DFT results

compound & symmetry & case & functional & remark & volume [Å³ per atom] \\
\hline
LuCoGe3 & I4mm & - & DFT-LDA & - & 16 \\
NiAgCu5 & R3m, #160 & (0001) plane strained biaxially by -1% & GGA-PBEsol & - & 12 \\
CaAg6Pb2 & P4/mmm, #123 & - & r2SCAN+SOC & - & 22 \\
Ni2CuAl & Pmmn, #59 & - & mBEEF & - & 11 \\
NiAgPd2Sn2 & P3m1 & - & HSE06 hybrid DFT & - & 17 \\
BaMnAs2O8 & C2/m, #12 & - & r2SCAN meta-GGA & - & 14 \\
WGaP & C2, #5 & (001) plane strained biaxially by +4.5% & GGA-PBEsol & doubtful: it relaxed to a cell whose proportions differ from the given one's by over 8% & 15 \\
Zr6FeBi2 & P-62m & - & WC & - & 21 \\